First-principles data

## CaCuIn (P31m), neutral Cu vacancy (next to 3 Ca and 6 In), 27-atom cell
HSE06 results
density of states N(E) averaged over approximately EF ± 0.4 eV: 0.448 states/eV per atom